First-principles data

| compound | symmetry | case | theory | result |
|---|---|---|---|---|
| ordered Si0.5Ge0.125Sn0.375 | Cmm2 | (001) biaxial strain, ε = -0.8% | revTPSS | volume per atom 25.3 A^3/atom |
| zinc-blende ZnS | F-43m | +3% biaxial strain in the (001) plane, other dimensions held | PBEsol | strain energy 17.54 meV per atom; mean in-plane stress σ_∥ (positive = tensile) 4.559 GPa |